With r2SCAN ΔSCF, we obtain for a Zn atom (neighbours O at 1.94, 2.02, 2.08 and 2.24 Å; H at 1.78 Å; nearest metal Zn at 2.93 Å; 1.78 Å from the defect) at interstitial H (charge -1; as H on metal; nearest metals Zn at 1.8 Å, Ga at 1.8 Å, In at 2.1 Å, In at 2.7 Å and Zn at 3.1 Å) in amorphous InGaZnO₄ (a-InGaZnO₄) (remark: not checked against measurements; a learned potential made the glass; usually not the lowest form at this charge; without the cell's charged background, about 0.2 eV higher per unit of positive charge) a Zn 2p core-level binding energy shift relative to the Zn average in the defect-free film of -0.56 eV.
With HSE06 ΔSCF on r2SCAN geometries, we obtain for a Zn atom (neighbours O at 1.94, 1.99 and 2.01 Å; H at 1.69 Å; nearest metal Zn at 2.59 Å; 1.69 Å from the defect) at interstitial H (charge -1; as H on metal; nearest metals Zn at 1.7 Å, Zn at 1.7 Å, Zn at 2.6 Å, Ga at 2.6 Å and Zn at 3.4 Å) in gallium zinc oxide (amorphous, 1 Ga per 2 Zn) (remark: not checked against measurements; a learned potential made the glass; usually not the lowest form at this charge; without the cell's charged background, about 0.2 eV higher per unit of positive charge) a Zn 2p core-level binding energy shift relative to the Zn average in the defect-free film of -0.41 eV.
With HSE06 ΔSCF on r2SCAN geometries, we obtain for a metal with a share of the trapped electrons at an O vacancy (charge 0) in amorphous In-Ga-Zn oxide (In:Ga:Zn = 2:1:2) (remark: not checked against measurements; a learned potential made the glass; some sites may ionize in a larger cell) a ΔEB(Zn 2p) relative to the Zn average in the defect-free film (mean of 7 sites where the atom is Zn) of 0.03 eV, a lowest Zn 2p chemical shift from the mean zinc binding energy in the defect-free film (7 sites where the atom is zinc) of -0.29 eV, a Zn 2p BE shift vs. the defect-free film's Zn mean (highest of 7 sites occupied by Zn) of 0.32 eV and a Zn 2p binding energy shift scatter (1σ, 7 sites where the selected atom is Zn) of 0.24 eV.
With r2SCAN ΔSCF, we obtain for a Zn atom (with a share of the trapped electrons; neighbours O at 2.00, 2.09 and 2.10 Å; nearest metal Zn at 2.50 Å; 4.71 Å from the defect) at interstitial H (charge -1; as a hydroxyl; nearest metals Ga at 2.3 Å, Zn at 2.5 Å, Zn at 2.8 Å, Zn at 2.9 Å and Zn at 3.0 Å) in gallium zinc oxide (amorphous, 1 Ga per 1 Zn) (remark: not checked against measurements; a learned potential made the glass; metals trap two of the electrons, and in HSE06 such forms are almost never as stable as charge +1; includes a lasting rearrangement of the glass; without the cell's charged background, about 0.2 eV higher per unit of positive charge) a Zn 2p core-level binding energy shift relative to the Zn average in the defect-free film of 0.09 eV.
With LAK ΔSCF on r2SCAN geometries, we obtain for a Zn atom (with a share of the trapped electrons; neighbours O at 1.99, 2.00 and 2.00 Å; nearest metal In at 2.59 Å; 4.65 Å from the defect) at interstitial H (charge -1; as a hydroxyl; nearest metals Zn at 2.4 Å, Zn at 2.7 Å, In at 2.7 Å, In at 2.7 Å and In at 2.8 Å) in amorphous In-Ga-Zn oxide (In:Ga:Zn = 1:3:6) (remark: not checked against measurements; a learned potential made the glass; metals trap two of the electrons, and in HSE06 such forms are almost never as stable as charge +1; includes a lasting rearrangement of the glass; without the cell's charged background, about 0.2 eV higher per unit of positive charge) a Zn 2p core-level binding energy shift relative to the Zn average in the defect-free film of 0.01 eV.
Calculations on a Zn atom (neighbours O at 1.95, 1.99 and 2.01 Å; H at 1.63 Å; nearest metal Zn at 2.81 Å; 1.63 Å from the defect) at an O vacancy holding one H (charge -1; as H on metal; the missing O was bonded to 4 Zn; nearest metals Zn at 1.8 Å, Zn at 1.9 Å, Zn at 2.2 Å, Zn at 2.8 Å and Zn at 3.4 Å) in indium zinc oxide (amorphous, 1 In per 5 Zn) with HSE06 ΔSCF on r2SCAN geometries (remark: not checked against measurements; a learned potential made the glass; it may ionize in a larger cell; metals trap two of the electrons, and in HSE06 such forms are almost never as stable as charge +1; without the cell's charged background, about 0.2 eV higher per unit of positive charge) yield a Zn 2p core-level binding energy shift relative to the Zn average in the defect-free film of -0.13 eV.
With LAK ΔSCF on r2SCAN geometries, we obtain for a Zn atom (neighbours O at 1.85, 1.90 and 1.91 Å; nearest metal Zn at 3.04 Å; 2.46 Å from the defect) at an O vacancy (charge +2; the missing O was bonded to 2 In and 2 Zn; nearest metals In at 2.2 Å, Zn at 2.5 Å, Zn at 2.5 Å, In at 2.7 Å and In at 3.2 Å) in indium zinc oxide (amorphous, 1 In per 3 Zn) (remark: not checked against measurements; a learned potential made the glass; without the cell's charged background, about 0.2 eV higher per unit of positive charge) a Zn 2p core-level binding energy shift relative to the Zn average in the defect-free film of 0.60 eV.
With HSE06 ΔSCF, we obtain for a Zn atom (bonded to 4 O at 1.86 to 2.17 Å; 4.3 Å from the defect's centre; 1.3 Å into the amorphous InGaZnO4 from the interface) at an O vacancy with added H (charge +3; 1.2 Å into the amorphous InGaZnO4 from the interface) in a stack of amorphous SiO2 on amorphous InGaZnO4 (remark: atoms' shifts narrowly missed their lab check; one small model of the interface; includes a wider rearrangement of the stack; atoms move off their sites; the passivant doesn't stay bonded at the defect) a Zn 2p chemical shift relative to the same atom in the absence of the defect of 1.19 eV.